Computed values

At the r²SCAN+rVV10 level, Ba6S2I3Br [C2/m] shows a mean Bader basin volume (Ba) of 30.5 Å³, a mean Bader basin volume (S) of 36.5 Å³, a mean Bader basin volume (I) of 50.1 Å³ and a mean Bader basin volume (Br) of 37.7 Å³.
According to r²SCAN, Sc6Cu5Au [Cmmm] has a mean Bader basin volume (Sc) of 11.5 Å³, a mean Bader basin volume (Cu) of 22.2 Å³ and a mean Bader basin volume (Au) of 28.8 Å³.
At the r²SCAN+rVV10 level, Na3Y3PaSe8 [R-3m] shows a mean Bader basin volume (Na) of 9.6 Å³, a mean Bader basin volume (Y) of 15.2 Å³, a mean Bader basin volume (Pa) of 21.0 Å³ and a mean Bader basin volume (Se) of 38.5 Å³.
At the r²SCAN level, Mg6IrIn2 [Immm] shows a mean Bader basin volume (Mg) of 8.2 Å³, a mean Bader basin volume (Ir) of 51.2 Å³ and a mean Bader basin volume (In) of 46.0 Å³.
According to r²SCAN, HfTiCSb [P63mc] has a mean Bader basin volume (Hf) of 13.3 Å³, a mean Bader basin volume (Ti) of 9.8 Å³, a mean Bader basin volume (C) of 14.5 Å³ and a mean Bader basin volume (Sb) of 26.9 Å³.
At the r²SCAN level, Y2Pt4CuAs3 [P-4m2] shows a mean Bader basin volume (Y) of 15.7 Å³, a mean Bader basin volume (Pt) of 21.8 Å³, a mean Bader basin volume (Cu) of 13.0 Å³ and a mean Bader basin volume (As) of 17.2 Å³.
At the r²SCAN+rVV10 level, Sr3Ag2Sb3 [Cmcm] shows a mean Bader basin volume (Sr) of 21.0 Å³, a mean Bader basin volume (Ag) of 25.3 Å³ and a mean Bader basin volume (Sb) of 39.6 Å³.
According to r²SCAN+rVV10, EuIn2P2 [P63/mmc] has a mean Bader basin volume (Eu) of 19.8 Å³, a mean Bader basin volume (In) of 24.8 Å³ and a mean Bader basin volume (P) of 28.4 Å³.
At the r²SCAN level, BaLaPd2Ga2 [P-3m1] shows a mean Bader basin volume (Ba) of 28.8 Å³, a mean Bader basin volume (La) of 22.0 Å³, a mean Bader basin volume (Pd) of 27.4 Å³ and a mean Bader basin volume (Ga) of 22.2 Å³.
According to r²SCAN, RaCe2CoS5 [I4/mcm] has a mean Bader basin volume (Ra) of 29.1 Å³, a mean Bader basin volume (Ce) of 19.6 Å³, a mean Bader basin volume (Co) of 12.7 Å³ and a mean Bader basin volume (S) of 26.9 Å³.
According to r²SCAN, Cu3Ag4 [I4/mmm] has a mean Bader basin volume (Cu) of 11.9 Å³ and a mean Bader basin volume (Ag) of 16.9 Å³.
According to r²SCAN, Pt6SnGe [P4/mmm] has a mean Bader basin volume (Pt) of 16.8 Å³, a mean Bader basin volume (Sn) of 13.4 Å³ and a mean Bader basin volume (Ge) of 12.0 Å³.
According to r²SCAN, Fe3NiAl4 [P4/mmm] has a mean Bader basin volume (Fe) of 16.3 Å³, a mean Bader basin volume (Ni) of 17.9 Å³ and a mean Bader basin volume (Al) of 8.5 Å³.
According to r²SCAN, ThPa2Fe [Cmcm] has a mean Bader basin volume (Th) of 25.3 Å³, a mean Bader basin volume (Pa) of 25.4 Å³ and a mean Bader basin volume (Fe) of 16.1 Å³.
At the r²SCAN+U+rVV10 level, Ni3(P2O7)2 [P-1] shows a mean Bader basin volume (Ni) of 8.9 Å³, a mean Bader basin volume (P) of 2.8 Å³ and a mean Bader basin volume (O) of 13.9 Å³.
According to r²SCAN, Ag3F2 [I4/mmm] has a mean Bader basin volume (Ag) of 16.0 Å³ and a mean Bader basin volume (F) of 10.9 Å³.
At the r²SCAN level, NiRhIrPt [P4mm] shows a mean Bader basin volume (Ni) of 9.7 Å³, a mean Bader basin volume (Rh) of 13.1 Å³, a mean Bader basin volume (Ir) of 15.1 Å³ and a mean Bader basin volume (Pt) of 16.0 Å³.
According to r²SCAN+U, manganese metavanadate [C2/m] has a mean Bader basin volume (Mn) of 9.9 Å³, a mean Bader basin volume (V) of 7.2 Å³ and a mean Bader basin volume (O) of 15.3 Å³.
According to r²SCAN+rVV10, NbF5 [C2/m] has a mean Bader basin volume (Nb) of 8.7 Å³ and a mean Bader basin volume (F) of 14.2 Å³.
According to r²SCAN, Nb2BeGe [P21/m] has a mean Bader basin volume (Nb) of 16.0 Å³, a mean Bader basin volume (Be) of 6.5 Å³ and a mean Bader basin volume (Ge) of 20.4 Å³.
At the r²SCAN level, Ni2PdCu9 [P4/mmm] shows a mean Bader basin volume (Ni) of 11.5 Å³, a mean Bader basin volume (Pd) of 15.4 Å³ and a mean Bader basin volume (Cu) of 11.1 Å³.
According to r²SCAN, ZrTiGa [P63/mmc] has a mean Bader basin volume (Zr) of 17.3 Å³, a mean Bader basin volume (Ti) of 13.2 Å³ and a mean Bader basin volume (Ga) of 23.3 Å³.
According to r²SCAN, CaZr4Pd5 [P4/mmm] has a mean Bader basin volume (Ca) of 14.9 Å³, a mean Bader basin volume (Zr) of 14.5 Å³ and a mean Bader basin volume (Pd) of 24.4 Å³.
At the r²SCAN level, ZrCoIrIn [F-43m] shows a mean Bader basin volume (Zr) of 12.8 Å³, a mean Bader basin volume (Co) of 14.3 Å³, a mean Bader basin volume (Ir) of 23.1 Å³ and a mean Bader basin volume (In) of 16.0 Å³.
According to r²SCAN, Pd5Au6 [Cmmm] has a mean Bader basin volume (Pd) of 15.1 Å³ and a mean Bader basin volume (Au) of 18.9 Å³.
According to r²SCAN, Rb2AlHF4 [P4/mmm] has a mean Bader basin volume (Rb) of 24.5 Å³, a mean Bader basin volume (Al) of 3.4 Å³, a mean Bader basin volume (H) of 9.8 Å³ and a mean Bader basin volume (F) of 15.7 Å³.
At the r²SCAN+rVV10 level, C5H12O4 [I-4] shows a mean Bader basin volume (C) of 6.7 Å³, a mean Bader basin volume (H) of 4.6 Å³ and a mean Bader basin volume (O) of 15.3 Å³.
At the r²SCAN level, SrLaAuZn [P4mm] shows a mean Bader basin volume (Sr) of 21.3 Å³, a mean Bader basin volume (La) of 23.9 Å³, a mean Bader basin volume (Au) of 34.7 Å³ and a mean Bader basin volume (Zn) of 31.1 Å³.
At the r²SCAN level, Nb2TeO8 [C2/m] shows a mean Bader basin volume (Nb) of 10.6 Å³, a mean Bader basin volume (Te) of 8.1 Å³ and a mean Bader basin volume (O) of 15.8 Å³.
At the r²SCAN level, Sr2Rh3IrGe4 [P-4m2] shows a mean Bader basin volume (Sr) of 17.8 Å³, a mean Bader basin volume (Rh) of 19.6 Å³, a mean Bader basin volume (Ir) of 22.3 Å³ and a mean Bader basin volume (Ge) of 18.5 Å³.
At the r²SCAN level, Ca2LaPt3 [Cmmm] shows a mean Bader basin volume (Ca) of 12.9 Å³, a mean Bader basin volume (La) of 19.8 Å³ and a mean Bader basin volume (Pt) of 29.0 Å³.
At the r²SCAN level, CrNi2Ir2 [Immm] shows a mean Bader basin volume (Cr) of 8.9 Å³, a mean Bader basin volume (Ni) of 10.3 Å³ and a mean Bader basin volume (Ir) of 16.4 Å³.